Q: What does r²SCAN+rVV10 give for the reaction Si-O + HCl → Si-Cl + H-O of one molecule with one Si-O bond in amorphous SiOCN (hydrogen content 11 at.%, cell composition Si40O40N18C10H14) (at one 1.63 Å bond picked for a low transition state and for a low product, with the attacked Si bonded to 4 O, and the leaving O to 2 Si at an angle of 144° to the bond, with the molecule beside it, before it reacts) (remark: the glass is a bond-switching model)?
A: The Bader atomic charge Q of the attacked silicon centre is 3.26 e, the q_Bader(leaving O) is -1.63 e, the net Bader charge on the reacting molecule's Cl is -0.36 e and the partial charge (Bader) on the transferred H is 0.35 e.

Task: estimate the r²SCAN+rVV10 result for the reaction Si-O + H2 → Si-H + H-O of one molecule with one Si-O bond in amorphous SiOₓ with x = 1.75 (modelled as Si40O70) (at one 1.65 Å bond picked for a low transition state, with the attacked Si bonded to 3 O and 1 Si, and the leaving O to 2 Si at an angle of 135° to the bond, before the molecule comes) (remark: the glass is a bond-switching model).
Answer: Bader atomic charge Q of the attacked silicon centre 2.45 e and q_Bader(leaving O) -1.64 e

Task: estimate the r²SCAN+rVV10 result for the reaction Si-O + H2 → Si-H + H-O of one molecule with one Si-O bond in non-crystalline La2Si2O7 (at the transition state, for one typical 1.61 Å Si–O bond, with the attacked Si bonded to 4 O and the leaving O to 1 Si and 2 La at 100° and 143° to the bond) (remark: a learned potential made the glass; the attacked bond doesn't fully break).
Answer: Bader atomic charge Q of the attacked silicon centre 3.18 e, q_Bader(leaving O) -1.46 e, Bader charge of the molecule's attacking hydrogen -0.57 e and partial charge (Bader) on the transferred H 0.49 e

Q: What does r²SCAN+rVV10 give for the reaction Si-O + H2S → Si-SH + H-O of one molecule with one Si-O bond in low-k organosilicate glass (SiCOH) with a 1:1 CH3:Si ratio (Si22C22O33H66 supercell) (at one 1.65 Å bond picked for a low product, with the attacked Si bonded to 3 O and 1 C, and the leaving O to 2 Si at an angle of 128° to the bond, in the product) (remark: the glass is a bond-switching model)?
A: The Bader atomic charge Q of the attacked silicon centre is 3.02 e, the q_Bader(leaving O) is -1.46 e, the net Bader charge on the reacting molecule's S is -0.71 e and the partial charge (Bader) on the transferred H is 0.63 e.

Q: What does r²SCAN+rVV10 give for the reaction Si-O + H2S → Si-SH + H-O of one molecule with one Si-O bond in a-SiOC (9 at.% C, H-free, Si42C10O64 supercell) (product of the attack on Si with 3 O and 1 C neighbours, at one 1.68 Å bond chosen for a low-lying transition state, the departing O joined to 2 Si at 125° to the bond) (remark: the glass is a bond-switching model)?
A: The Bader atomic charge Q of the attacked silicon centre is 2.96 e, the q_Bader(leaving O) is -1.48 e, the net Bader charge on the reacting molecule's S is -0.62 e and the partial charge (Bader) on the transferred H is 0.63 e.

Task: estimate the r²SCAN+rVV10 result for the reaction Si-O + H2 → Si-H + H-O of one molecule with one Si-O bond in non-crystalline Hf2Si2O5N2 (at a representative 1.63 Å bond without the molecule present, the attacked Si binds 1 O and 3 N and the leaving O binds 2 Si at 132° to the bond) (remark: a learned potential made the glass).
Answer: Bader atomic charge Q of the attacked silicon centre 3.12 e and q_Bader(leaving O) -1.64 e

Task: estimate the r²SCAN+rVV10 result for the reaction Si-O + CH3OH → Si-OCH3 + H-O of one molecule with one Si-O bond in porous carbon-doped oxide (SiCOH) with a methyl-to-silicon ratio of 2:3 (Si27C18O45H54 supercell) (before reaction, molecule adjacent to a single bond of length 1.61 Å selected for low TS energy, target Si bound to 4 O, departing O bound to 2 Si with a bond angle of 148°) (remark: the glass is a bond-switching model).
Answer: Bader atomic charge Q of the attacked silicon centre 3.27 e, q_Bader(leaving O) -1.64 e, net Bader charge on the reacting molecule's O -1.16 e and partial charge (Bader) on the transferred H 0.60 e